{"compound": "Al₂MgB₂O₇", "space_group": "R32, #155", "method": "PET-MAD-S 1.6 (machine-learned potential)", "Hill-averaged shear modulus GH [GPa]": 45.83, "aggregate Young's modulus Y (VRH) [GPa]": 121.7, "elastic stiffness constant C11 [GPa]": 256.6, "elastic stiffness constant C12 [GPa]": 72.54, "elastic stiffness constant C13 [GPa]": 46.46, "elastic stiffness constant C33 [GPa]": 223.6}